## Hf2Ti3NbN6 (space group C2/m), C substituting for N (next to 3 Hf and 3 Ti), 8.33% C
DFT-r2SCAN results
remark: doubtful: the cells may differ in a second way, such as a distortion that only some of them made, so their differences needn't come from the stated change
electronic DOS in a window of about ±0.4 eV centered on the Fermi energy: 0.373 states/eV per atom

## hexagonal Cu2IN2Sc (space group #187)
DFT-r2SCAN results
lattice parameter a: 3.267 Å
lattice parameter c: 9.427 Å
ρ: 6.232 g/cm^3
avg. NN distance rNN: 2.176 Å
closest atom–atom distance: 2.024 Å

## tetragonal NbO6RuSr2 (space group #87), neutral O vacancy (6-fold site), 30-site supercell
PW91 results
electronic DOS in a window of about ±0.4 eV centered on the Fermi energy: 0.317 states/eV per atom
spin polarisation of the electronic states near the Fermi level: -66.32 %
total spin moment per cell: 2.997 μB
largest atomic spin magnetic moment: 1.177 μB

## orthorhombic N3Sc2Y (010) (space group #71), 4.7 Å thick
DFT-PBE results
avg. NN distance rNN: 2.169 Å
slab thickness d between the centres of the outermost atoms: 2.574 Å
closest atom–atom distance: 2.115 Å

## Ge-I (111), 9.8 Å layer with hydrogen surface passivation
DFT (LDA) results
IP: 4.58 eV

## PtZnO2 (space group P4/nmm), sheet, 3 layers
DFT (LDA) results
remark: doubtful: the result may have an error that comes from the set-up or the analysis
CBM effective mass: 0.16 m₀

## CsTlClI (space group P4mm), (110) surface, 10.3 Å film
DFT-r2SCAN results
IP: 5.18 eV

## LiNCO (space group Cm)
DFT-PBE results
mean electronic dielectric constant ε∞: 2.485
long-wavelength index of refraction (isotropic average): 1.576